Simulation summary

pristine Ru(0001), reaction HfCp(NMe2)3 → Hf(C5H5)(NMe2)2* + NMe2* (HfCp(NMe2)3 = (cyclopentadienyl)tris(dimethylamido)hafnium) at a full inhibitor layer of hexafluoroacetylacetone (enol) (bound by Hhfac → C5HO2F6* + ½ H2; 2.5 per nm²), surface cell area 1.57 nm²
functional: rev-vdW-DF2//r²SCAN+rVV10
remark: not checked against measurements; from a constrained structure, not a true saddle; the inhibitors move aside, over an unknown barrier
transition-state energy relative to the separated reactants: 2.26 eV
activation energy E_a referenced to the adsorbed state: 2.96 eV
E_TS(inhibited) − E_TS(uninhibited), each at its best site: 4.04 eV

pristine W(110), reaction HfCp(NMe2)3 → Hf(C5H5)(NMe2)2* + NMe2* (HfCp(NMe2)3 = (cyclopentadienyl)tris(dimethylamido)hafnium) at a full inhibitor layer of iodoethane (bound by EtI → C2H4* + I* + ½ H2; 2.7 per nm²), surface cell area 1.48 nm²
functional: optB88-vdW//r²SCAN+rVV10
remark: not checked against measurements; the inhibitors move aside, over an unknown barrier
transition-state energy relative to the separated reactants: 1.26 eV
activation energy E_a referenced to the adsorbed state: 2.17 eV
E_TS(inhibited) − E_TS(uninhibited), each at its best site: 3.49 eV
ΔE_rxn (separated reactants → adsorbed products): -0.47 eV

non-crystalline Si4O5N2, reaction Si-N + HF → Si-F + H-N of one molecule with one Si-N bond, lowest obtained in a survey of bonds of the same type
functional: r²SCAN on r²SCAN+rVV10 geometries
remark: barely checked against measurements; a learned potential made the glass; probably about 0.2 eV too low, to judge by coupled cluster on molecules; the attacked bond doesn't fully break
energy of the transition state with respect to the separated reactants (free molecule and glass): -0.18 eV

amorphous SiO2 with 4.1 OH/nm², reaction [C6H4N3]* + Hf(NMe2)4 → NMe2* + [C6H4N3]Hf(NMe2)3 (Hf(NMe2)4 = tetrakis(dimethylamido)hafnium) at a full inhibitor layer of benzotriazole (bound by benzotriazole + OH* → C6H4N3* + H2O; 2.1 per nm²), less one molecule per cell,, surface cell area 1.45 nm²
functional: HSE06-D3(BJ)//r²SCAN+rVV10
remark: not checked against measurements; an unconfirmed saddle; one patch of a glass that a learned potential made; the reference layer relaxed to a lower form; the slab has a lower form
transition-state energy relative to the separated reactants: -0.63 eV
activation energy E_a referenced to the adsorbed state: 0.22 eV

bare Cu(111), reaction Ru(EtCp)2 → C14H17Ru* + H* (by C-H scission; Ru(EtCp)2 = bis(ethylcyclopentadienyl)ruthenium) at a full inhibitor layer of ethanol (bound by EtOH → C2H5O* + ½ H2; 4.7 per nm²), 1.48 nm² cell
functional: optB88-vdW//r²SCAN+rVV10
remark: not checked against measurements; an unconfirmed saddle; the inhibitors move aside, over an unknown barrier
transition-state energy relative to the separated reactants: 1.10 eV
activation energy E_a referenced to the adsorbed state: 1.85 eV
E_TS(inhibited) − E_TS(uninhibited), each at its best site: 0.93 eV

amorphous Al2O3 with 7.2 OH/nm², reaction [C2H5O]* + MoOCl4 → Cl* + [C2H5O]MoOCl3 at a full inhibitor layer of ethanol (bound by EtOH + OH* → C2H5O* + H2O; 5.4 per nm²), less one molecule per cell,, surface cell area 1.11 nm²
functional: rev-vdW-DF2//r²SCAN+rVV10
remark: not checked against measurements; an unconfirmed saddle; one patch of a glass that a learned potential made; the slab has a lower form
transition-state energy relative to the separated reactants: -0.20 eV
activation energy E_a referenced to the adsorbed state: 0.58 eV

H-free a-SiO_xC_y with 9 at.% C (cell composition Si42C10O64), reaction Si-C + NH3 → Si-NH2 + H-C of one molecule with one Si-C bond, single site chosen for low TS energy, bond length: 1.94 Å, attacked Si coordination: 3 O + 1 C, leaving C coordination: 4 Si, angles to the bond at that C: 106°, 110°, 114°
functional: r²SCAN on r²SCAN+rVV10 geometries
remark: barely checked against measurements; the glass is a bond-switching model; probably about 0.2 eV too low, to judge by coupled cluster on molecules
energy of the transition state with respect to the separated reactants (free molecule and glass): 0.45 eV
E_a (from the molecule's lowest state next to the bond): 0.96 eV

a-Si3N4 slab terminated by NH2 (4.3 nm⁻²) and NH (4.3 nm⁻²), reaction [C7H5O2]* + MoCl5 → Cl* + [C7H5O2]MoCl4 at a full inhibitor layer of benzoic acid (bound by PhCOOH + NH2* → C7H5O2* + NH3; 4.3 per nm²), surface cell area 1.16 nm²
functional: rev-vdW-DF2//r²SCAN+rVV10
remark: not checked against measurements; from a constrained structure, not a true saddle; its edge-sharing tetrahedra may be unusually reactive; one patch of a glass that a learned potential made; the slab has a lower form
transition-state energy relative to the separated reactants: 3.69 eV
activation energy E_a referenced to the adsorbed state: 4.28 eV

fluorine-doped silicate glass (SiOF) with 7 at% F (Si36F8O68 supercell), reaction Si-F + HBr → Si-Br + HF of one molecule with one Si-F bond, lowest obtained in a survey of bonds of the same type
functional: r²SCAN+rVV10
remark: barely checked against measurements; the glass is a bond-switching model; probably about 0.2 eV too low, to judge by coupled cluster on molecules
energy of the transition state with respect to the separated reactants (free molecule and glass): 1.39 eV

bare Mo(110), reaction Mo(NtBu)2(NMe2)2 → Mo(NtBu)2(NMe2)* + NMe2* (Mo(NtBu)2(NMe2)2 = bis(tert-butylimido)bis(dimethylamido)molybdenum) at a full inhibitor layer of butylphosphonic acid (bound by BuPO3H2 → PC4H10O3* + ½ H2; 5.9 per nm²), 1.54 nm² cell
functional: r²SCAN+rVV10
remark: not checked against measurements; a structure isn't fully relaxed; a surface atom is drawn up, over an unknown barrier; an inhibitor lifts off the surface, over an unknown barrier; from a constrained structure, not a true saddle; includes a rearrangement of the surface; its electronic state is in doubt; the inhibitors move aside, over an unknown barrier
transition-state energy relative to the separated reactants: 4.42 eV
activation energy E_a referenced to the adsorbed state: 5.04 eV
E_TS(inhibited) − E_TS(uninhibited), each at its best site: 9.08 eV

Si(111), with one Cl on each top Si atom, etch step (*Si)3SiCl + Cl(g) → (*Si)2SiCl2 + *Si• (Cl• breaking the Si-Si back bond), 1.15 nm² cell
functional: rev-vdW-DF2//r²SCAN+rVV10
remark: r2SCAN+rVV10 missed its lab check on barriers; its electronic state is in doubt; semilocal DFT tends to lower or remove radicals' barriers; the etchant has already bound at the start; the saddle may be that of another motion; without the halogen atom's spin-orbit coupling
transition-state energy relative to the separated reactants: -0.51 eV

amorphous Ta2O5 with 4.7 OH/nm², reaction [C6H5N]H* + Hf(NMe2)4 → [C6H5N]Hf(NMe2)3* + HNMe2 (Hf(NMe2)4 = tetrakis(dimethylamido)hafnium) at a full inhibitor layer of aniline (bound by aniline + OH* → C6H6N* + H2O; 3.9 per nm²), surface cell area 1.27 nm²
functional: r²SCAN+rVV10
remark: not checked against measurements; from a constrained structure, not a true saddle; one patch of a glass that a learned potential made; the slab has a lower form
transition-state energy relative to the separated reactants: 0.51 eV
activation energy E_a referenced to the adsorbed state: 1.26 eV

amorphous Si28B6P4O75 (BPSG, 3 B : 2 P : 14 Si), reaction Si-O + H2O → Si-OH + H-O of one molecule with one Si-O bond, single reaction site picked for a low TS: breaking bond 1.62 Å, first shell of attacked Si 4 O, first shell of leaving O 2 Si, angle at leaving atom 133°
functional: r²SCAN on r²SCAN+rVV10 geometries
remark: barely checked against measurements; the glass is a bond-switching model; probably about 0.2 eV too low, to judge by coupled cluster on molecules
energy of the transition state with respect to the separated reactants (free molecule and glass): 0.52 eV
E_a (from the molecule's lowest state next to the bond): 1.30 eV

amorphous HfO2 with 6.7 OH/nm², reaction O-H* + Hf(MeCp)2Me(OMe) → O-Hf(MeCp)2Me* + MeOH (Hf(MeCp)2Me(OMe) = methoxo(methyl)bis(methylcyclopentadienyl)hafnium) at a full inhibitor layer of bis(dimethylamino)dimethylsilane (bound by SiMe2(NMe2)2 + H* → SiC4H12N* + C2H7N; 1.7 per nm²), surface cell area 1.19 nm²
functional: HSE06-D3(BJ)//r²SCAN+rVV10
remark: not checked against measurements; a surface atom is drawn up, over an unknown barrier; from a constrained structure, not a true saddle; one patch of a glass that a learned potential made
transition-state energy relative to the separated reactants: 1.09 eV
activation energy E_a referenced to the adsorbed state: 1.93 eV
E_TS(inhibited) − E_TS(uninhibited), each at its best site: 1.94 eV

bare TiN(100), reaction [C4H9S]* + WF6 → F* + [C4H9S]WF5 at a full inhibitor layer of butanethiol (bound by BuSH → C4H9S* + ½ H2; 5.6 per nm²), 1.78 nm² cell
functional: optB88-vdW//r²SCAN+rVV10
remark: not checked against measurements; from a constrained structure, not a true saddle; the constraint may raise the top; the reference layer relaxed to a lower form; the top may be a constrained point on the way into the layer
transition-state energy relative to the separated reactants: 1.23 eV

hydrogenated amorphous silicon carbide (SiC:H) with 42% H (modelled as Si40C44H60), reaction Si-Si + HCl → Si-Cl + H-Si of one molecule with one Si-Si bond, at one 2.4 Å bond picked for a low transition state, with the attacked Si bonded to 3 C and 1 Si, and the leaving Si to 3 C and 1 Si at angles of 96°, 101° and 118° to the bond
functional: PBE0-D3(BJ) on r²SCAN+rVV10 geometries
remark: barely checked against measurements; the glass is a bond-switching model; probably about 0.2 eV too low, to judge by coupled cluster on molecules
energy of the transition state with respect to the separated reactants (free molecule and glass): 0.35 eV
E_a (from the molecule's lowest state next to the bond): 0.66 eV

amorphous InGaZnO4 with 6.9 OH/nm², reaction O-[C3H9Si]* + MoO2Cl2 → O-MoO2Cl* + [C3H9Si]Cl at a full inhibitor layer of (dimethylamino)trimethylsilane (bound by SiMe3(NMe2) + H* → SiC3H9* + C2H7N; 3.4 per nm²), surface cell area 1.16 nm²
functional: HSE06-D3(BJ)//r²SCAN+rVV10
remark: not checked against measurements; one patch of a glass that a learned potential made; the slab has a lower form
transition-state energy relative to the separated reactants: 1.73 eV
activation energy E_a referenced to the adsorbed state: 2.15 eV
ΔE_rxn (separated reactants → adsorbed products): 1.33 eV
reaction energy including product desorption, relative to the separated reactants: -0.68 eV